At the optB88-vdW//r2SCAN+rVV10 level, MoO2Cl2 adsorbed on a full inhibitor layer of 2,2,6,6-tetramethyl-3,5-heptanedione (enol) (bound by Hthd + OH* → C11H19O2* + H2O; 1.4 per nm²) on a-SiO2 with a surface OH coverage of 4.1 per nm² (in-plane cell area 1.45 nm²) (remark: not checked against measurements; one patch of a glass that a learned potential made; the reference layer relaxed to a lower form; the slab has a lower form) shows an energy change on adsorption of the intact molecule (negative if bound) of -0.68 eV.

At the rev-vdW-DF2//r2SCAN+rVV10 level, MoCl5 adsorbed on a full inhibitor layer of ethanethiol (bound by EtSH → C2H5S* + ½ H2; 6.1 per nm²) on pristine W(110) (in-plane cell area 1.48 nm²) (remark: not checked against measurements; the adsorbed precursor is ionized, so this holds only at about one per cell) shows an energy change on adsorption of the intact molecule (negative if bound) of -1.39 eV.

At the r2SCAN+rVV10 level, HfI4 adsorbed on a full inhibitor layer of butanal (bound by butanal → C4H7O* + ½ H2; 3.8 per nm²), less one molecule per cell, on pristine Ru(0001) (in-plane cell area 1.57 nm²) (remark: not checked against measurements) shows an energy change on adsorption of the intact molecule (negative if bound) of -2.57 eV.

At the HSE06-D3(BJ)//r2SCAN+rVV10 level, tetrakis(tert-butoxo)hafnium adsorbed on a full inhibitor layer of acetic acid (bound by AcOH + OH* → C2H3O2* + H2O; 6.7 per nm²) on a-HfO2 with a surface OH coverage of 6.7 per nm² (in-plane cell area 1.19 nm²) (remark: not checked against measurements; crowded by its periodic images; one patch of a glass that a learned potential made) shows an energy change on adsorption of the intact molecule (negative if bound) of -1.28 eV.

According to r2SCAN+rVV10, pivalic acid adsorbed on a-Si3N4 with 4.3 NH2/nm² and 4.3 NH/nm² (in-plane cell area 1.16 nm²) (remark: not checked against measurements; one patch of a glass that a learned potential made; the slab has a lower form) has an energy change on adsorption of the intact molecule (negative if bound) of -1.08 eV.

At the r2SCAN+rVV10 level, Mo(CO)6 adsorbed on a full inhibitor layer of acetic acid (bound by AcOH + OH* → C2H3O2* + H2O; 5.4 per nm²), less one molecule per cell, on a-Al2O3 with a surface OH coverage of 7.2 per nm² (in-plane cell area 1.11 nm²) (remark: not checked against measurements; one patch of a glass that a learned potential made; the reference layer relaxed to a lower form; the slab has a lower form) shows an energy change on adsorption of the intact molecule (negative if bound) of -0.74 eV.

At the r2SCAN+rVV10 level, bis(cyclopentadienyl)cobalt adsorbed on a full inhibitor layer of acetic acid (bound by AcOH → C2H3O2* + ½ H2; 6.7 per nm²) on pristine Cu(111) (in-plane cell area 1.48 nm²) (remark: not checked against measurements) shows an energy change on adsorption of the intact molecule (negative if bound) of -0.44 eV.